Simulation summary

additional silver atom in the amorphous TiO2 matrix, defect charge +1, E_F at mid-gap, mean over cells (lowest-energy site in each) by r2SCAN (remark: not checked against measurements; a learned potential made the glass) -> solution energy (against bulk Ag) -0.17 eV, solution energy (against a free Ag atom) -3.04 eV
titanium monosilicide (TiSi) (Pnma, No. 62), Ti-site Bi, chemical potentials bounded by the elemental phases or spontaneous vacancy formation, competing compounds not considered by RPBE on r2SCAN geometries (remark: not checked against measurements) -> solution energy (Ti-rich, Bi from bulk Bi) 5.47 eV, solution energy (Si-rich, Bi from bulk Bi) 3.99 eV